DFT results

When SnF4 (C2/c) is calculated with r2SCAN+D3(BJ), the mean distance from the Sn site to its 4 nearest neighbours is 2.080 Å.
We ran r2SCAN+D3(BJ) on SnTe₂ (tin telluride) (P2₁/c) and found that its mean distance from the Sn site to its 4 nearest neighbours is 2.782 Å.
We ran r2SCAN+rVV10 on Al₂Sn₂TeSe (P2/m) and found that its mean distance from the Sn site to its 4 nearest neighbours is 2.696 Å.